{"compound": "Sr3CaFePtO8", "space_group": "No. 38", "method": "HSE", "total magnetic moment per atom [μB per atom]": 0.29}
{"compound": "CaRuO3", "space_group": "Pnma", "system": "(001) surface, 5.3 Å film", "method": "r²SCAN", "total magnetic moment per atom [μB per atom]": 0.40}
{"compound": "LiCrSe2", "system": "(11-20) film, about 7 Å thick ({110} on the underlying cubic axes)", "method": "HSEsol", "total magnetic moment per atom [μB per atom]": 0.75}
{"compound": "Co3Ni2", "space_group": "No. 166", "system": "(10-11) surface plane, 6.3 Å thick film", "method": "DFT-LDA", "total magnetic moment per atom [μB per atom]": 1.28}
{"compound": "Mn3Cu4Ge2", "space_group": "No. 189", "system": "(10-10) surface plane, 6.0 Å thick film", "method": "HSE", "total magnetic moment per atom [μB per atom]": 1.43}
{"compound": "Sr2Fe2OSe2F2", "space_group": "I4/mmm", "system": "(100) surface, 6.0 Å film", "method": "HSE", "remark": "doubtful: the result may owe much to the strain of another method's geometry", "total magnetic moment per atom [μB per atom]": 0.82}
{"compound": "IrRhCoCu", "space_group": "P3m1", "system": "(11-20) surface, 4.0 Å film", "method": "HSE", "total magnetic moment per atom [μB per atom]": 0.80}
{"compound": "Mn2NiO8", "space_group": "No. 147", "system": "atomically thin sheet, layer count 1", "method": "LDA+U+SOC", "total magnetic moment per atom [μB per atom]": 0.18}
{"compound": "Ca2CuFeO3S", "space_group": "No. 129", "system": "(100) surface plane, 9.4 Å thick film", "method": "HSE", "total magnetic moment per atom [μB per atom]": 0.62}
{"compound": "IrCo2NiGa4", "space_group": "No. 166", "system": "(11-20) surface plane, 4.1 Å thick film", "method": "HSE", "total magnetic moment per atom [μB per atom]": 0.44}
{"compound": "Na2Li2NpO5", "space_group": "No. 8", "system": "(010) surface plane, 9.0 Å thick film", "method": "PBEsol+U", "total magnetic moment per atom [μB per atom]": 0.10}
{"compound": "Fe2PdB2", "space_group": "No. 127", "method": "revTPSS", "total magnetic moment per atom [μB per atom]": 0.88}
{"compound": "NbPd", "system": "thin film exposing the (100) face, about 9 Å thick, orientation given in the ordered crystal's axes, with vanadium in place of the outermost niobium", "method": "v2-sregTM", "total magnetic moment per atom [μB per atom]": 0.26}
{"compound": "Cs2Rb2RhO4", "space_group": "No. 8", "method": "DFT-LDA", "remark": "doubtful: the run may have ended in a false, metastable or unconverged electronic or spin state", "total magnetic moment per atom [μB per atom]": 0.01}
{"compound": "HfRuCo4", "space_group": "F-43m", "method": "GGA-PBEsol", "total magnetic moment per atom [μB per atom]": 1.05}
{"compound": "AgSnCrSe3", "space_group": "No. 63", "system": "(010) surface plane, 7.2 Å thick film", "method": "r²SCAN", "total magnetic moment per atom [μB per atom]": 0.50}